DFT results

Crystal, Space group, Case, Method, Result
Ag2Ni3Sn2, C2/m, -0.75% uniaxial strain along [010], PBE, distance from Ag to its farthest first-shell neighbor 2.877 Å; average strain perpendicular to the loading direction 0.276 %
AgCaO2, "Cmme, no. 67", [001] axis strained uniaxially by -2.4%, PBEsol, distance from Ag to its farthest first-shell neighbor 2.269 Å; average strain perpendicular to the loading direction 0.635 %
PbAg2O2, "C2/c, no. 15", "(001) biaxial strain, ε = -4.5%", r2SCAN, distance from Ag to its farthest first-shell neighbor 2.100 Å; strain perpendicular to the (001) plane 4.928 %
BiAg4, "Ccce, no. 68", at a pressure of 1.5 GPa, r2SCAN, distance from Ag to its farthest first-shell neighbor 2.939 Å; relative change in volume ΔV/V0 -1.864 %
AgLiGeO3, "Pmm2, no. 25", [001] axis strained uniaxially by -1%, PBE, distance from Ag to its farthest first-shell neighbor 2.506 Å; average strain perpendicular to the loading direction 0.185 %
Sn2CuAg2Ni3, "Pmm2, no. 25", "(001) biaxial strain, ε = +3%", r2SCAN, distance from Ag to its farthest first-shell neighbor 3.061 Å; strain perpendicular to the (001) plane -5.288 %
Ag2TeO3, "C2/m, no. 12", [100] axis strained uniaxially by -3%, PBEsol, distance from Ag to its farthest first-shell neighbor 2.471 Å; average strain perpendicular to the loading direction 1.144 %
Sn2Ag3Au3, "Pmm2, no. 25", [010] axis strained uniaxially by +1.6%, PBEsol, distance from Ag to its farthest first-shell neighbor 3.076 Å; average strain perpendicular to the loading direction -0.547 %
Ag5LaBa2S6, "C2/m, no. 12", "(001) biaxial strain, ε = -2.4%", PBEsol, distance from Ag to its farthest first-shell neighbor 2.888 Å; strain perpendicular to the (001) plane 1.993 %
InAg, "C2/m, no. 12", "(001) biaxial strain, ε = -3.6%", r2SCAN, distance from Ag to its farthest first-shell neighbor 3.436 Å; strain perpendicular to the (001) plane 2.718 %
Ag2O3, "Fdd2, no. 43", [001] axis strained uniaxially by -0.5%, PBEsol, distance from Ag to its farthest first-shell neighbor 2.036 Å; average strain perpendicular to the loading direction 0.145 %
Ag3AsS3, C2/c, -3% uniaxial strain along [001], r2SCAN, distance from Ag to its farthest first-shell neighbor 2.578 Å; average strain perpendicular to the loading direction 1.131 %
AgAl, "C2/m, no. 12", "(100) biaxial strain, ε = +1%", PBE, distance from Ag to its farthest first-shell neighbor 3.018 Å; strain perpendicular to the (100) plane -1.477 %
MnAgO2, "Cmcm, no. 63", "(001) biaxial strain, ε = +3%", PBEsol, distance from Ag to its farthest first-shell neighbor 2.064 Å; strain perpendicular to the (001) plane -1.682 %
SnCuAg2, "Pmn2_1, no. 31", "(001) biaxial strain, ε = -0.5%", r2SCAN, distance from Ag to its farthest first-shell neighbor 3.006 Å; strain perpendicular to the (001) plane 0.660 %
Ag2Li3F5, "Immm, no. 71", "(001) biaxial strain, ε = +1.6%", PBEsol, distance from Ag to its farthest first-shell neighbor 2.579 Å; strain perpendicular to the (001) plane -1.250 %
AgCu3Ni2Sn2, Pmm2, +1.5% uniaxial strain along [100], r2SCAN, distance from Ag to its farthest first-shell neighbor 2.869 Å; average strain perpendicular to the loading direction -0.592 %
AgCuS, Cmcm, -2.4% biaxial strain in the (010) plane, PBE, distance from Ag to its farthest first-shell neighbor 2.441 Å; strain perpendicular to the (010) plane 2.009 %